Calculated properties

1. low-density non-crystalline InGaZnO4 (mass density 4.75 g/cm³), nearest metal to an H on metal at an O vacancy holding one H (charge -1; with two electrons trapped on metals): r2SCAN ΔSCF (remark: not checked against measurements; a learned potential made the glass; without the cell's charged background, about 0.2 eV higher per unit of positive charge; most sites may ionize in a larger cell; some sites include a lasting rearrangement of the glass; most sites are probably less stable than at charge +1) average Ga 2p chemical shift at 16 gallium sites from the mean gallium binding energy in the defect-free film -0.12 eV, Ga 2p BE shift vs. the defect-free film's Ga mean (lowest of 16 Ga sites) -0.57 eV, highest Ga 2p core-level shift among 16 Ga sites, relative to the mean Ga 2p binding energy of the defect-free film 0.61 eV
2. N_O in amorphous In-Ga-Zn-O (In:Ga:Zn = 5:1:3), O site originally coordinated by Zn (1.99 Å) and two In (2.05 and 2.09 Å): HSE06 (remark: a learned potential made the glass; not checked against measurements, and a related check on crystals missed; one site in one model) ΔE for filling V_O with ½N2 (q = 0 → -1, EF = E_CBM, negative if favorable) 1.89 eV, ΔE for filling V_O with ½N2 (q = +2 → -1, EF = E_CBM, negative if favorable) 1.85 eV
3. otherwise H-covered Si(110), band of the Si-H stretch of SiH bonded to three Si (one mode per cell) at the reacting site after the step SiH3* → SiH* + H2(g) (at two bonded surface atoms (Ge-SiH3 and Ge-H)), 1.3 nm² cell: r2SCAN+rVV10 (remark: the product may have lower forms) average bond length for the stretching mode 1.492 angstrom, Cartesian force constant of the bonded pair projected onto the bond axis 16.0 eV/Å²
4. B:AlN (layered hexagonal, held planar, 16.7 cat.% B, full dopant columns along [0001]), variable-cell relaxation to zero stress, Al40B8N48 supercell: r2SCAN+rVV10 (remark: not checked against measurements) lattice constant a 3.142 angstrom, unit-cell dimension along the c axis 4.292 angstrom
5. gas-phase dissociative ionization e⁻ + Co(MeCp)(CO)2 → Co(MeCp)(CO) + CO⁺ + 2 e⁻: B2GP-PLYP-D3(BJ)//ωB97X-D3(BJ) (remark: not checked against measurements; the double hybrid and the other functionals disagree; spin-contaminated) 0 K thermochemical threshold energy 16.72 eV
6. bare NiO(100) surface, etch step *OH + *OH → *O + H2O(g) (H2O forming from OH and a neighbouring OH; once the site has reacted with 2 HCl), A = 1.38 nm² per surface cell: transition-state theory on rev-vdW-DF2//r2SCAN+rVV10 (remark: not checked against measurements; no Hubbard U; the initial surface may have a lower form) log10(k [s⁻¹]) of the activated step at 25 °C -0.1, log10(k [s⁻¹]) of the activated step at 250 °C 5.6, log10(k [s⁻¹]) of the activated step at 600 °C 8.6
7. an adlayer of CH3C on Ir(111), 1.03 nm² cell: optB88-vdW//rev-vdW-DF2 (remark: a forced packing, past saturation) mean reaction energy per adsorbate for forming the adlayer from CH4(g) and H2(g), at 10.7 nm⁻² 1.61 eV, mean reaction energy per adsorbate for forming the adlayer from CH4(g) and H2(g), at 11.6 nm⁻² 1.90 eV
8. surface reaction NH3_ads → NH2_ads + H_ads on Mo(110) with 8.0 × 10¹⁴ cm⁻² of preadsorbed O, lateral cell area: 1.12 nm²: harmonic transition-state theory on rev-vdW-DF2 (remark: this method missed its lab check on clean surfaces' barriers) log10(kf/s⁻¹) at 200 °C 3.8, log10(kf/s⁻¹) at 300 °C 5.3, log10(kf/s⁻¹) at 400 °C 6.4, 300 °C reverse rate constant per site at unit coverages, log10(k/s⁻¹) 2.0
9. β-trisilicon tetranitride, Sc(Si), q = -1, defect density 1×10²⁰ cm⁻³, without phonon-carrier scattering, orientational average: r2SCAN + T-matrix and Boltzmann transport (remark: this method missed its lab check on dopants that give free carriers; the defect's scattering is probably a little low; this method makes the pure crystal's conductivity far too high; a defect's relative effect may be much too large) suppression of the phonon thermal conductivity at 300 K 61 %
10. amorphous SiO2 surface bearing 4.1 OH per square nanometre, etch step (*O)SiF3 + HF(g) → *OH + SiF4(g) (HF breaking the last Si-O back bond; once the site has reacted with 2 HF), initial first coordination shell of one Si: F at 1.57, 1.57, 1.57 Å and O at 1.59 Å, in-plane cell area 1.45 nm²: transition-state theory on r2SCAN+rVV10 (remark: this method missed its lab check on barriers; one patch of a glass that a learned potential made; one site of one small amorphous model; the surface is metastable, as it has a lower form) common logarithm of the reaction frequency per free site in s⁻¹ at 250 °C, gas supplied at 1 Torr -3.0, common logarithm of the reaction frequency per free site in s⁻¹ at 600 °C, gas supplied at 1 Torr -0.9, log10 of the surface reaction rate constant in s⁻¹ at 25 °C, from the adsorbed state -9.8, log10 of the surface reaction rate constant in s⁻¹ at 250 °C, from the adsorbed state -0.3, log10 of the surface reaction rate constant in s⁻¹ at 600 °C, from the adsorbed state 4.8
11. the fcc Au(111) / bcc W(110) junction, listed from the bottom up, matched at 14:15 surface cells, strained by up to 1.3%, close-packed rows parallel: RPBE (remark: the same calculation in r2SCAN missed its lab check; an idealized interface) Wa for W over Au 2.55 J m⁻²
12. perovskite CaTiO3 with 1 N for O and 1 F for O in 8 formula units, lowest arrangement found, stress-free, space group P1: r2SCAN+rVV10 (remark: not checked against measurements) mean calcium–ligand distance 2.463 angstrom, smallest nearest-neighbor distance around Ca 2.302 angstrom, effective coordination number of Ca 7.6, largest calcium shift from the ideal position 0.30 angstrom, mean titanium–ligand distance 1.951 angstrom, smallest nearest-neighbor distance around Ti 1.819 angstrom
13. anatase TiO2 (I41/amd), Fe on Ti's site, charge +1, spin 3/2, about D2d symmetry, nucleus: Ti with 6 O at 1.91 to 2.01 Å, 3.8 Å from the atom with the most spin, mean of 4 alike: PBEsol on HSE06 geometries (remark: not checked against measurements; a lower, rearranged state exists) ⁴⁷Ti QCC 15.8 MHz
14. CH3CHCH2 adsorbed on the W (110) facet: rev-vdW-DF2 vibrational zero-point energy change accompanying adsorption -0.05 eV, Bader charge on the adsorbate (net) -0.82 e, ΔΦ_ads at an area of 1.14 nm² per adsorbate -0.52 eV, highest harmonic vibrational frequency of the adsorbate 3007 cm⁻¹
15. gas-phase dissociation HfCl3(OEt)⁻ → HfCl2(OEt) + Cl⁻: ωB97M-V//ωB97X-D3(BJ) (remark: not checked against measurements) 0 K dissociation energy 2.34 eV
16. single Cu adatom at an Si-substituted B-type step of Cu(111), with every second edge atom replaced by Si: RPBE (remark: the same calculation in r2SCAN+rVV10 missed its lab check on metal adatoms; the added element's arrangement is assumed) adsorption energy at the step foot, relative to the free atom (negative = bound) -2.808 eV
17. gas-phase reaction Cu(Me-amd)2 + H2O → Cu(OH)(Me-amd) + HMe-amd, Me-amd: N,N'-dimethylacetamidinato: PBE0-D3(BJ) (remark: not checked against measurements) ΔH_298K for the reaction 56.6 kJ/mol, molar reaction entropy Δ_rS_m at 298 K and 1 bar 35 J/(mol K)
18. an isolated pair of neutral Os and Pb atoms, lowest electronic state found, relative to the separate atoms: scalar-relativistic CCSD(T) (remark: not checked against measurements; lacks spin-orbit coupling, which matters here) pair interaction energy at an interatomic distance of 1.2 Å 152.6 eV, pair interaction energy at an interatomic distance of 1.3 Å 99.51 eV, pair interaction energy at an interatomic distance of 1.4 Å 64.87 eV, pair interaction energy at an interatomic distance of 1.5 Å 42.19 eV, pair interaction energy at an interatomic distance of 1.6 Å 27.31 eV, pair interaction energy at an interatomic distance of 1.8 Å 9.979 eV
19. reaction Ti(N(CH3)2)2Cl2* → Ti(N(CH3)2)2Cl* + Cl* on N/Ti-terminated TiN(100): r2SCAN+rVV10//rev-vdW-DF2 (remark: the same calculation in rev-vdW-DF2 missed its lab check) Ea from the adsorbed reactant 1.18 eV, Ea,app (from the gas-phase reactant) -2.75 eV
20. P2 adsorbate on the silicon-terminated (111) face of TiSi2 in the C54 structure: rev-vdW-DF2 (remark: some starts fell apart, so it may be short-lived) Bader charge on the adsorbate (net) -1.40 e, ΔΦ_ads at an area of 1.36 nm² per adsorbate 0.03 eV, highest harmonic vibrational frequency of the adsorbate 340 cm⁻¹
21. hydroxylated w-ZnO(0001) with 5.6 bridging OH nm⁻², butanethiol adsorbed, slab cell with a surface area of 1.08 nm²: transition-state theory on r2SCAN+rVV10 (remark: not checked against measurements; includes a rearrangement of the surface; the polar slab has an unscreened field) Arrhenius desorption activation energy of the intact molecule at 250 °C 0.85 eV, log10 of the pre-exponential for desorption of the adsorbed molecule without reaction, in s⁻¹, at 250 °C 17.3, log10 of the molecular desorption rate constant in s⁻¹ at 150 °C 7.1, log10 of the molecular desorption rate constant in s⁻¹ at 250 °C 9.1, log10 of the molecular desorption rate constant in s⁻¹ at 350 °C 10.4, log10 of the molecular desorption rate constant in s⁻¹ at 450 °C 11.3
22. HF on AlN(0001), top Al atoms three-quarters OH-terminated and one-quarter H2O-terminated, not dissociated, surface concentration 1.00E14 cm-2: HSE06-D3//r2SCAN+rVV10 (remark: not checked against measurements; the slab has an unscreened polarization field; the surface is metastable, as it has a lower form; at best metastable, as a reacted form is lower in r2SCAN+rVV10) adsorption energy (negative if bound) -0.89 eV
23. monoclinic hafnium dioxide, Lu(Hf)–C(O), charge +3, at a 3-fold site of O, C1 symmetry, local vibrational mode: the 3rd highest of 3, mostly of atoms other than the defect's C: PBEsol at r2SCAN's lattice (remark: its lab check passed, but had no case like this; the structure may be metastable in r2SCAN; may lie within the host's longitudinal optical band) vibrational frequency in the harmonic approximation 821 cm⁻¹
24. Li–Sc pair (neutral atoms, isolated), state: lowest found, energy reference: free atoms: scalar-relativistic Hartree-Fock (remark: not checked against measurements) pair interaction energy at an interatomic distance of 0.07 Å 8116.4 eV, pair interaction energy at an interatomic distance of 0.1 Å 4823.3 eV, pair interaction energy at an interatomic distance of 0.125 Å 3409.5 eV, pair interaction energy at an interatomic distance of 0.15 Å 2539.8 eV, pair interaction energy at an interatomic distance of 0.2 Å 1553.4 eV, pair interaction energy at an interatomic distance of 0.25 Å 1015.2 eV
25. amorphous Al2O3 surface with OH at an areal density of 7.2 nm⁻², surface Al atom (bonded to 5 O, and to F of the adsorbate; 1.9 Å below the adsorbate-free surface's top heavy atom) beside intact adsorbed TiF4, surface coverage 0.90 nm⁻²: r2SCAN+rVV10 (remark: one small patch, and a learned potential made the glass; the surface is metastable, as it has a lower form; partly dissociated, with a bond stretched by over 18%; a bond of the surface opens) shortest Al-O bond distance 1.85 angstrom, maximum Al–O bond length 2.12 angstrom, length of the Al-F bond to the adsorbed species 1.79 angstrom
26. amorphous oxide of Ga and Zn in the atomic ratio 5:1, Ga atom (bonded to 5 O; 2.49 Å from the defect) at interstitial H (charge +1; as a hydroxyl; nearest metals Ga at 2.5 Å, Ga at 2.5 Å, Zn at 2.5 Å, Zn at 2.5 Å and Ga at 2.6 Å): HSE06 on r2SCAN geometries (remark: such values missed their lab check; a learned potential made the glass; includes a lasting rearrangement of the glass; the sign means little, as η is near 1) ⁷¹Ga C_Q -26.3 MHz
27. amorphous oxide with a metal composition of In:Ga:Zn = 2:1:1, O atom (bonded to 1 In, 1 Ga and 1 Zn; 3.74 Å from the defect) at interstitial H (charge +1; as a hydroxyl; nearest metals In at 2.6 Å, In at 2.7 Å, In at 2.7 Å, Zn at 2.8 Å and Ga at 3.2 Å): LAK on r2SCAN geometries (remark: such values missed their lab check; a learned potential made the glass) ¹⁷O quadrupole coupling constant (C_Q) 4.64 MHz
28. single Ru adatom on Ru(0001) with 25% of the surface-layer atoms replaced by Mn: PBEsol (remark: not checked against measurements; the added element's arrangement is assumed) lowest-barrier direction's hop activation energy 0.598 eV
29. single Co atom on freestanding 1H-MoTe2 monolayer with one Te vacancy in the top Te layer, landing site when arriving from above: r2SCAN+rVV10 QTAIM charge of Co -0.05 e, Co magnetic moment (Hirshfeld) 1.61 Bohr magnetons, net spin magnetization 1 Bohr magnetons, shortest Co–Mo distance d_min 2.33 angstrom, shortest Co–Te distance d_min 2.78 angstrom
30. amorphous oxide of In and Zn in the atomic ratio 1:5, interstitial H (charge 0; as H on metal; nearest metals Zn at 1.7 Å, Zn at 2.2 Å, Zn at 2.6 Å, In at 2.6 Å and Zn at 2.6 Å): LAK on r2SCAN geometries (remark: not checked against measurements; a learned potential made the glass; this form is never the stable one in HSE06) second-moment width √M2 of the full In, Ga and H ESR hyperfine envelope 18.7 mT, second-moment width √M2 of the full In, Ga and H ESR hyperfine envelope omitting the nucleus with the largest share of M2 9.4 mT, effective fraction of the ~150-atom cell over which the spin is delocalised (participation ratio) 0.046
31. an isolated pair of neutral Ar and Sr atoms, lowest electronic state found, positive if the Sr end is positive: scalar-relativistic r2SCAN dipole moment at R = 0.6 Å 1.31 D, dipole moment at R = 0.7 Å 1.27 D, dipole moment at R = 0.8 Å 0.94 D, dipole moment at R = 0.9 Å 0.75 D, dipole moment at R = 1 Å 0.95 D, dipole moment at R = 1.1 Å 0.90 D
32. HfAl (Cmcm), Al on Hf's site: RPBE + dilute-defect thermodynamics with r2SCAN vibrations (remark: not checked against measurements) base-10 logarithm of the equilibrium number of defects per lattice site at 400 °C in the stoichiometric compound -8.5, log10 ceq (per lattice site) at 400 °C, Al-rich by 0.2 at.% -2.7, log10 ceq (per lattice site) at 400 °C, Hf-rich by 0.2 at.% -14.2